DFT results

r2SCAN+U gives majindeite (Mg2Mo3O8) an E_f(V_O) at the surface of 1.66 eV.